Simulation summary

Ir8Ni in #139, under 10 GPa
functional: r2SCAN
average DOS within approximately ±0.2 eV of the Fermi level: 1.029 states/eV per atom

TaMn2Ga in #123, +2.4% (001) biaxial strain
functional: PBEsol+SOC
average DOS within approximately ±0.2 eV of the Fermi level: 0.706 states/eV per atom
largest single-site spin moment (m_max): 1.171 Bohr magnetons
highest atom-resolved orbital moment mL in absolute value: 0.040 Bohr magnetons

In2Al2PSb3 in #99
functional: HSE06
average DOS within approximately ±0.2 eV of the Fermi level: 0.350 states/eV per atom

NiRuF6 in #149
functional: r2SCAN
average DOS within approximately ±0.2 eV of the Fermi level: 0.622 states/eV per atom
spin polarisation near the Fermi level: -100 %
largest single-site spin moment (m_max): 1.770 Bohr magnetons

AuSi in P63/mmc
functional: WC
average DOS within approximately ±0.2 eV of the Fermi level: 0.387 states/eV per atom
average electron speed at the Fermi level: 8.631 10⁵ m/s

ScSi2 in I41/amd
functional: r2SCAN-L
average DOS within approximately ±0.2 eV of the Fermi level: 0.389 states/eV per atom

FeNi3S4 in #215, ε_biax = +3% in the (001) plane, all other strains zero
functional: PBEsol
average DOS within approximately ±0.2 eV of the Fermi level: 0.586 states/eV per atom
spin polarisation near the Fermi level: 40.71 %
largest single-site spin moment (m_max): 0.929 Bohr magnetons
E_MAE (easy axis > 0): -0.003 meV per atom
magnetocrystalline anisotropy constant K (K > 0 for an easy axis): -0.028 MJ/m³
local orbital moment on the most magnetic species: -0.006 Bohr magnetons

Y4SeTe5 in #12, cell parameters taken from Y4STe5
functional: optB88-vdW
average DOS within approximately ±0.2 eV of the Fermi level: 0.181 states/eV per atom

Ti3Si5Ge in C2, -2.25% uniaxial strain along [100], other dimensions held
functional: PBEsol
average DOS within approximately ±0.2 eV of the Fermi level: 0.414 states/eV per atom
strain energy: 7.579 meV per atom
tension-positive uniaxial stress: -7.913 GPa

Mo3Co3Ni2 in #25
functional: r2SCAN
average DOS within approximately ±0.2 eV of the Fermi level: 0.772 states/eV per atom
spin polarisation near the Fermi level: -25.83 %
largest single-site spin moment (m_max): 1.960 Bohr magnetons

PtPd3Ni4 in #139
functional: PBEsol
average DOS within approximately ±0.2 eV of the Fermi level: 1.556 states/eV per atom
spin polarisation near the Fermi level: -68.33 %
largest single-site spin moment (m_max): 0.750 Bohr magnetons
local orbital moment on the most magnetic species: 0.061 Bohr magnetons

U2NBiSe2 in #115
functional: r2SCAN
average DOS within approximately ±0.2 eV of the Fermi level: 0.666 states/eV per atom
spin polarisation near the Fermi level: 72.23 %
largest single-site spin moment (m_max): 2.652 Bohr magnetons